First-principles data

A neutral vacancy on the C sublattice (V_C) in Ti2CN [R-3m] (28-atom simulation cell, with respect to the elemental phases) was studied in DFT-LDA, where its defect formation energy equals 0.8 eV.